Computed values

1. CdZnSe2 (P3m1), neutral Cd vacancy (site 1 of 2), 32-atom cell: DFT-PBEsol average outward breathing displacement of the defect's nearest neighbours -0.272 Å, maximum displacement of a host atom from its unrelaxed position 0.279 Å